MgZnTe2 (space group Pmn21) was studied in r²SCAN+rVV10, where its root-mean-square displacement of Mg along one axis at 298 K equals 0.137 Å, its root-mean-square displacement of Zn along one axis at 298 K equals 0.132 Å and its root-mean-square displacement of Te along one axis at 298 K equals 0.119 Å.